- orthorhombic IrRhRuTa (Pmmm, orthorhombic): DFT (r2SCAN) (remark: metallic, and in good metals electrons carry most of the heat) electronic thermal conductivity by Wiedemann Franz at 300 K 70 W/(m K), bulk over shear modulus 1.77, longitudinal sound speed 5.78 km/s, transverse sound speed 3.28 km/s, mean sound speed 3.65 km/s, Debye temperature 444 K, minimum lattice thermal conductivity 1.2 W/(m K)
- YScIr4 (F-43m): DFT (r2SCAN) (remark: metallic, and in good metals electrons carry most of the heat) electronic thermal conductivity by Wiedemann Franz at 300 K 8.4 W/(m K), bulk over shear modulus 2.47, longitudinal sound speed 4.88 km/s, transverse sound speed 2.50 km/s, mean sound speed 2.80 km/s, Debye temperature 323 K, minimum lattice thermal conductivity 0.82 W/(m K)